Calculated properties

| crystal | space group | system | theory | remark | result | measured |
|---|---|---|---|---|---|---|
| Cu3PSb | P-6m2 | at 10 GPa | DFT (PBEsol) | doubtful: the k-mesh, or the interpolation on it, may be too coarse | density of states within about 0.2 eV of the Fermi level 0.605 states/eV per atom | - |
| VN (vanadium nitride) | P63/mmc, No. 194 | - | PET-OMat-S (machine-learned potential) | - | lowest optical phonon at the zone centre (negative if imaginary) 232.8 cm⁻¹ | - |
| AuNiO2 | P-4m2, No. 115 | - | DFT (PBEsol) | - | density 10.12 g/cm³; mean distance to the nearest neighbour 1.981 Å; lattice constant a 2.920 Å; lattice constant c 11.07 Å; mean distance from the Au site to its 4 nearest neighbours 2.148 Å | - |
| 1T-hafnium diselenide | - | - | PET-MAD-S 1.6+D3(BJ) (machine-learned potential) | - | lowest optical phonon at the zone centre (negative if imaginary) 112.8 cm⁻¹ | - |
| ScAlN2 | R-3m | - | DFT (PBEsol) | doubtful: it includes the strain energy of another functional's geometry | energy relative to the P4/mmm order -99.71 meV/atom | - |
| Ni2PtPd | P4/mmm | - | MACE-MPA-0 (machine-learned potential) | without LO-TO splitting | highest zone-center phonon 223 cm-1 | - |
| GeN4Si2 | P21/m, No. 11 | - | DFT (PBE) | - | shortest distance from Ge to its first shell of neighbours 1.839 Å; longest distance from Ge to its first shell of neighbours 1.873 Å | - |
| Na3SSe5Y3 | Cm, No. 8 | - | DFT (r2SCAN) | - | lowest optical phonon at the zone centre (negative if imaginary) 86.24 cm⁻¹; mean electronic relative permittivity 5.256; long-wavelength refractive index (mean over directions) 2.293 | - |
| L12 Pt3Sn | Pm-3m, No. 221 | - | PET-OMAD-S (machine-learned potential) | - | bulk modulus 205 GPa | - |
| Al2Ga3InN6 | P-4m2, No. 115 | (001)-plane biaxial strain: +3%, cell clamped out of plane | PBE+D3 | - | computed band gap 1.21 eV | - |
| ordered Sn0.75Ge0.25 | C2/m, No. 12 | - | DFT (PBE) | - | density of states within about 0.2 eV of the Fermi level 0.474 states/eV per atom | - |
| B2 CuZn | - | external pressure of 10 GPa | rSCAN | - | computed band gap 0.00 eV | CuZn (Pm-3m) at ambient pressure: band gap = 0 eV (metallic, no gap) |
| Ni5Pd3 | I4/mmm, No. 139 | -0.5% (001) biaxial strain | DFT (PBE) | - | density of states within about 0.2 eV of the Fermi level 1.649 states/eV per atom; spin polarisation near the Fermi level -80.39 %; largest spin moment on one atom 0.856 μB; energy relative to the unstrained cell 0.528 meV/atom; mean in-plane stress, positive in tension -1.097 GPa | - |
| ordered In0.5Ga0.5S | P-6m2, No. 187 | +1.5% (0001) biaxial strain | MACE-MPA-0+D3(BJ) (machine-learned potential) | - | lowest optical phonon at the zone centre (negative if imaginary) 23.04 cm⁻¹ | - |
| GeSi5 | P3m1 | - | DFT (PBE) | - | volume 20.9 Å³/atom | - |
| AlVTe4 | P-6m2 | - | WC | - | computed band gap 0.00 eV | - |
| Co2PdTi | P4mm, No. 99 | - | DFT (PBE) | - | formation energy -0.17 eV/atom | - |
| LiCrTiO4 (lithium chromium titanate) | Imma, No. 74 | +2.4% (010) biaxial strain | DFT (PBEsol) | - | largest spin moment on one atom 2.620 μB; energy relative to the unstrained cell 8.273 meV/atom; mean in-plane stress, positive in tension 5.795 GPa | - |
| C2N3Nb4Ti | P-6m2, No. 187 | - | MACE-MPA-0 (machine-learned potential) | - | lowest optical phonon at the zone centre (negative if imaginary) 71.69 cm⁻¹ | - |
| F7FeLi2V | Imm2, No. 44 | - | PBE+U | - | largest spin moment on one atom 3.780 μB | - |
| AuCu3Sn4 | P2/m | - | DFT (r2SCAN) | - | density of states within about 0.2 eV of the Fermi level 0.302 states/eV per atom | - |
| Fe2Co3PtNi6 | Pm | - | DFT (r2SCAN) | doubtful: it includes the strain energy of another functional's geometry | formation energy -0.07 eV/atom | - |
| SeTeW | Cm, No. 8 | - | rVV10 | - | volume 24.0 Å³/atom | - |
| SiC (silicon carbide) | P63/mmc, No. 194 | - | PET-OMat-S (machine-learned potential) | - | energy relative to the Cm structure 518.4 meV/atom | - |